{"compound": "Ga₂BAl₃N₆", "space_group": "No. 157", "system": "-1% isotropic strain within the (0001) plane", "method": "HSE06@PBE", "computed energy band gap [eV]": 4.90}